With HSE06 hybrid DFT, we obtain for Mg2RuSi2 in C2/m, No. 12 a theoretical band gap of 0.00 eV.